Simulation summary

With HSE06, we obtain for a regular Si-N bond near the interface of nitrided SiO2 on the polar faces of 4H-SiC (0.3 Å into the amorphous SiO2 from interface 1, the Si face, (0001), of 4H-SiC against nitrided SiO2, total charge 0, reaction: Si-N + HF → Si-F + H-N) (remark: one path at one site in one model; an end point may not be fully relaxed; the path dips below its start; not checked against measurements) a relative energy of the initial state (zero: separated neutral site and HF gas molecule) of 0.64 eV.

With r²SCAN+rVV10, we obtain for V_O near the interface of SiO2 on Si0.5Ge0.5(001), Si0.5Ge0.5 lattice-matched in plane to Si (5.7 Å into the amorphous SiO2 from interface 1, total charge 0, reaction: Si-Si + HF → Si-F + H-Si) (remark: one path at one site in one model; the reactants have a lower arrangement; not checked against measurements) a relative energy of the initial state (zero: separated neutral site and HF gas molecule) of -0.21 eV.